Simulation summary

Calculations on CoNiSi4 [P4/mmm] with r2SCAN yield a density of 5.03 g/cc, an E_hull (compound itself excluded from the hull) of -27 meV per atom, a cohesive energy of 5.10 eV/atom and a DOS at the Fermi level of 0.17 per eV per atom.
With r2SCAN, we obtain for BiNbO4 [Cmc2_1] a density of 7.04 g/cc, an E_hull (compound itself excluded from the hull) of 49 meV per atom and a cohesive energy of 5.60 eV/atom. Experimentally, BiNbO4 (phase not stated) has a density of 7.297 g/cm³ (from XRD lattice parameters).